Simulation summary

RPBE predicts that substitutional Ni on Al sites at the Σ27 (1 4̄ 1)/(1̄1 4̄ 5) asymmetric grain boundary (35.4°) of CsCl-type NiAl (most favorable arrangement found at an antisite density of 7.66 nm⁻²) (remark: not checked against measurements; may depend on the cell's size) has a mean energy of segregation per antisite defect from a substitutional lattice site in bulk NiAl (negative if exothermic) of -0.34 eV.